Simulation summary

## gaseous MoCl2(NCMe)2, name: bis(acetonitrile)dichloromolybdenum
G0W0@ωB97X-D3(BJ)//ωB97X-D3(BJ) results
remark: not checked against measurements
ionisation energy of occupied level 13, counted from the highest, degenerate levels grouped: 15.2 eV
ionisation energy of occupied level 14, counted from the highest, degenerate levels grouped: 16.4 eV
ionisation energy of occupied level 15, counted from the highest, degenerate levels grouped: 16.8 eV
ionisation energy of occupied level 16, counted from the highest, degenerate levels grouped: 18.2 eV
ionisation energy of occupied level 17, counted from the highest, degenerate levels grouped: 22.1 eV
ionisation energy of occupied level 18, counted from the highest, degenerate levels grouped: 25.7 eV

## gaseous SiF3(NiPr2), name: (diisopropylamino)trifluorosilane
G0W0@ωB97X-D3(BJ)//ωB97X-D3(BJ) results
ionisation energy of occupied level 13, counted from the highest, degenerate levels grouped: 16.2 eV
ionisation energy of occupied level 14, counted from the highest, degenerate levels grouped: 16.3 eV
ionisation energy of occupied level 15, counted from the highest, degenerate levels grouped: 16.7 eV
ionisation energy of occupied level 16, counted from the highest, degenerate levels grouped: 17.6 eV
ionisation energy of occupied level 17, counted from the highest, degenerate levels grouped: 17.6 eV
ionisation energy of occupied level 18, counted from the highest, degenerate levels grouped: 17.8 eV

## gaseous Ti(NMe2)4, name: tetrakis(dimethylamido)titanium (TDMAT)
G0W0@ωB97X-D3(BJ)//ωB97X-D3(BJ) results
remark: not checked against measurements
ionisation energy of occupied level 13, counted from the highest, degenerate levels grouped: 22.5 eV
ionisation energy of occupied level 14, counted from the highest, degenerate levels grouped: 26.7 eV

## gaseous MoF3Cl2, name: dichlorotrifluoromolybdenum
G0W0@ωB97X-D3(BJ)//ωB97X-D3(BJ) results
remark: not checked against measurements
ionisation energy of occupied level 13, counted from the highest, degenerate levels grouped: 16.4 eV
ionisation energy of occupied level 14, counted from the highest, degenerate levels grouped: 16.8 eV
ionisation energy of occupied level 15, counted from the highest, degenerate levels grouped: 17.0 eV
ionisation energy of occupied level 16, counted from the highest, degenerate levels grouped: 17.7 eV
ionisation energy of occupied level 17, counted from the highest, degenerate levels grouped: 17.8 eV
ionisation energy of occupied level 18, counted from the highest, degenerate levels grouped: 18.4 eV

## gaseous Ta(OEt)2, name: diethoxotantalum
G0W0@ωB97X-D3(BJ)//ωB97X-D3(BJ) results
remark: not checked against measurements; a ground state's spin is unsure
ionisation energy of occupied level 13, counted from the highest, degenerate levels grouped: 16.8 eV
ionisation energy of occupied level 14, counted from the highest, degenerate levels grouped: 20.3 eV
ionisation energy of occupied level 15, counted from the highest, degenerate levels grouped: 20.7 eV
ionisation energy of occupied level 16, counted from the highest, degenerate levels grouped: 24.0 eV
ionisation energy of occupied level 17, counted from the highest, degenerate levels grouped: 30.1 eV
ionisation energy of occupied level 18, counted from the highest, degenerate levels grouped: 30.7 eV

## gaseous Ir(C5Me5)(cod), name: (1,5-cyclooctadiene)(pentamethylcyclopentadienyl)iridium
G0W0@ωB97X-D3(BJ)//ωB97X-D3(BJ) results
remark: not checked against measurements
ionisation energy of occupied level 13, counted from the highest, degenerate levels grouped: 12.9 eV
ionisation energy of occupied level 14, counted from the highest, degenerate levels grouped: 13.3 eV
ionisation energy of occupied level 15, counted from the highest, degenerate levels grouped: 13.8 eV
ionisation energy of occupied level 16, counted from the highest, degenerate levels grouped: 14.1 eV
ionisation energy of occupied level 17, counted from the highest, degenerate levels grouped: 14.5 eV
ionisation energy of occupied level 18, counted from the highest, degenerate levels grouped: 14.7 eV

## gaseous Ni(dmap), name: (1-dimethylamino-2-propoxo)nickel
G0W0@ωB97X-D3(BJ)//ωB97X-D3(BJ) results
remark: not checked against measurements
ionisation energy of occupied level 13, counted from the highest, degenerate levels grouped: 10.7 eV
ionisation energy of occupied level 14, counted from the highest, degenerate levels grouped: 11.3 eV
ionisation energy of occupied level 15, counted from the highest, degenerate levels grouped: 12.0 eV
ionisation energy of occupied level 16, counted from the highest, degenerate levels grouped: 12.0 eV
ionisation energy of occupied level 17, counted from the highest, degenerate levels grouped: 12.3 eV
ionisation energy of occupied level 18, counted from the highest, degenerate levels grouped: 12.4 eV

## gaseous Al(acac)2, name: bis(acetylacetonato)aluminium
G0W0@ωB97X-D3(BJ)//ωB97X-D3(BJ) results
remark: not checked against measurements
ionisation energy of occupied level 13, counted from the highest, degenerate levels grouped: 12.8 eV
ionisation energy of occupied level 14, counted from the highest, degenerate levels grouped: 13.1 eV
ionisation energy of occupied level 15, counted from the highest, degenerate levels grouped: 13.3 eV
ionisation energy of occupied level 16, counted from the highest, degenerate levels grouped: 13.4 eV
ionisation energy of occupied level 17, counted from the highest, degenerate levels grouped: 13.5 eV
ionisation energy of occupied level 18, counted from the highest, degenerate levels grouped: 13.5 eV

## gaseous TaEtCl2, name: dichloro(ethyl)tantalum
G0W0@ωB97X-D3(BJ)//ωB97X-D3(BJ) results
remark: not checked against measurements; a ground state's spin is unsure
ionisation energy of occupied level 13, counted from the highest, degenerate levels grouped: 20.2 eV
ionisation energy of occupied level 14, counted from the highest, degenerate levels grouped: 24.0 eV
ionisation energy of occupied level 15, counted from the highest, degenerate levels grouped: 24.8 eV

## gaseous Cu(acac)(NMe3), name: (acetylacetonato)(trimethylamine)copper
G0W0@ωB97X-D3(BJ)//ωB97X-D3(BJ) results
remark: not checked against measurements
ionisation energy of occupied level 13, counted from the highest, degenerate levels grouped: 13.5 eV
ionisation energy of occupied level 14, counted from the highest, degenerate levels grouped: 13.8 eV
ionisation energy of occupied level 15, counted from the highest, degenerate levels grouped: 13.9 eV
ionisation energy of occupied level 16, counted from the highest, degenerate levels grouped: 14.5 eV
ionisation energy of occupied level 17, counted from the highest, degenerate levels grouped: 14.7 eV
ionisation energy of occupied level 18, counted from the highest, degenerate levels grouped: 15.3 eV

## gaseous TiCl4(OMe2), name: tetrachloro(dimethyl ether)titanium
G0W0@ωB97X-D3(BJ)//ωB97X-D3(BJ) results
remark: not checked against measurements
ionisation energy of occupied level 13, counted from the highest, degenerate levels grouped: 17.6 eV
ionisation energy of occupied level 14, counted from the highest, degenerate levels grouped: 22.4 eV
ionisation energy of occupied level 15, counted from the highest, degenerate levels grouped: 24.4 eV
ionisation energy of occupied level 16, counted from the highest, degenerate levels grouped: 24.6 eV
ionisation energy of occupied level 17, counted from the highest, degenerate levels grouped: 25.0 eV
ionisation energy of occupied level 18, counted from the highest, degenerate levels grouped: 33.2 eV

## gaseous Rh(thd)(CO)2, name: dicarbonyl(2,2,6,6-tetramethyl-3,5-heptanedionato)rhodium
G0W0@ωB97X-D3(BJ)//ωB97X-D3(BJ) results
remark: not checked against measurements
ionisation energy of occupied level 13, counted from the highest, degenerate levels grouped: 13.3 eV
ionisation energy of occupied level 14, counted from the highest, degenerate levels grouped: 13.7 eV
ionisation energy of occupied level 15, counted from the highest, degenerate levels grouped: 13.7 eV
ionisation energy of occupied level 16, counted from the highest, degenerate levels grouped: 14.1 eV
ionisation energy of occupied level 17, counted from the highest, degenerate levels grouped: 14.2 eV
ionisation energy of occupied level 18, counted from the highest, degenerate levels grouped: 14.4 eV

## gaseous SiClBrI, name: bromochloroiodosilyl radical
G0W0@ωB97X-D3(BJ)//ωB97X-D3(BJ) results
remark: not checked against measurements
ionisation energy of occupied level 13, counted from the highest, degenerate levels grouped: 16.7 eV
ionisation energy of occupied level 14, counted from the highest, degenerate levels grouped: 17.2 eV
ionisation energy of occupied level 15, counted from the highest, degenerate levels grouped: 21.8 eV
ionisation energy of occupied level 16, counted from the highest, degenerate levels grouped: 24.7 eV
ionisation energy of occupied level 17, counted from the highest, degenerate levels grouped: 26.0 eV

## gaseous HfCpMe2, name: (cyclopentadienyl)dimethylhafnium
G0W0@ωB97X-D3(BJ)//ωB97X-D3(BJ) results
remark: not checked against measurements
ionisation energy of occupied level 13, counted from the highest, degenerate levels grouped: 22.8 eV
ionisation energy of occupied level 14, counted from the highest, degenerate levels grouped: 27.2 eV
ionisation energy of occupied level 15, counted from the highest, degenerate levels grouped: 39.3 eV

## gaseous NbF5(NHMe2), name: (dimethylamine)pentafluoroniobium
G0W0@ωB97X-D3(BJ)//ωB97X-D3(BJ) results
remark: not checked against measurements
ionisation energy of occupied level 13, counted from the highest, degenerate levels grouped: 16.8 eV
ionisation energy of occupied level 14, counted from the highest, degenerate levels grouped: 17.3 eV
ionisation energy of occupied level 15, counted from the highest, degenerate levels grouped: 17.5 eV
ionisation energy of occupied level 16, counted from the highest, degenerate levels grouped: 18.3 eV
ionisation energy of occupied level 17, counted from the highest, degenerate levels grouped: 22.4 eV
ionisation energy of occupied level 18, counted from the highest, degenerate levels grouped: 24.2 eV

## gaseous Si(iPr)F2, name: difluoro(isopropyl)silicon
G0W0@ωB97X-D3(BJ)//ωB97X-D3(BJ) results
remark: not checked against measurements
ionisation energy of occupied level 13, counted from the highest, degenerate levels grouped: 16.4 eV
ionisation energy of occupied level 14, counted from the highest, degenerate levels grouped: 16.6 eV
ionisation energy of occupied level 15, counted from the highest, degenerate levels grouped: 16.7 eV
ionisation energy of occupied level 16, counted from the highest, degenerate levels grouped: 17.3 eV
ionisation energy of occupied level 17, counted from the highest, degenerate levels grouped: 18.7 eV
ionisation energy of occupied level 18, counted from the highest, degenerate levels grouped: 20.2 eV

## gaseous PtO(OH), name: hydroxooxoplatinum
G0W0@ωB97X-D3(BJ)//ωB97X-D3(BJ) results
remark: not checked against measurements
ionisation energy of occupied level 13, counted from the highest, degenerate levels grouped: 16.1 eV
ionisation energy of occupied level 14, counted from the highest, degenerate levels grouped: 18.6 eV
ionisation energy of occupied level 15, counted from the highest, degenerate levels grouped: 29.1 eV
ionisation energy of occupied level 16, counted from the highest, degenerate levels grouped: 30.4 eV
ionisation energy of occupied level 17, counted from the highest, degenerate levels grouped: 31.7 eV